Computed values

a 4-layer stack of GaSe in AbbA BccB CaaC AccA stacking (sites lettered from the bottom, anions in capitals) was studied in rev-vdW-DF2 (remark: not checked against measurements), where its mean electrostatic potential at layer 2's atoms minus layer 1's (from the bottom) equals -12.1 mV, its mean electrostatic potential at layer 3's atoms minus layer 2's (from the bottom) equals -24.5 mV and its mean electrostatic potential at layer 4's atoms minus layer 3's (from the bottom) equals -11.2 mV.